gallium selenide GaSe, sheet, uniaxial strain εxx = +0.5%, x ∥ shortest lattice vector | PW91 | computed smallest direct gap 1.865 eV
Ga5NAs4 (R3m) | PET-OMat-S (machine-learned potential) | elastic constant C44 33.34 GPa | Poisson's ratio (Hill average) 0.293 | Vickers hardness (empirical estimate) 4.757 GPa | longitudinal speed of sound in a polycrystal 4.569 km/s | transverse speed of sound in a polycrystal 2.471 km/s | elastic Debye temperature 296.1 K